Formula  System  Method  Remark  log10 of the Mo(110)/SiO2 uptake rate ratio at 150 °C  log10 of the Mo(110)/SiO2 uptake rate ratio at 250 °C  log10 of the Mo(110)/SiO2 uptake rate ratio at 350 °C
bare Mo(110) as against amorphous SiO2 with 4.1 × 10¹⁴ OH/cm²  initial uptake of (cyclopentadienyl)indium with no inhibitor, under 10 Pa of precursor  transition-state theory on optB88-vdW//r2SCAN+rVV10 (no better than guessing on published processes)  r2SCAN+rVV10 missed its lab check on sticking probabilities; first steps on ideal surfaces, not a film's selectivity; one patch of a glass that a learned potential made; the reference surface relaxed to a lower form; the slab has a lower form; this approach missed its lab check on selectivity; uptake on Mo(110) may be too high  0.6  1.0  1.3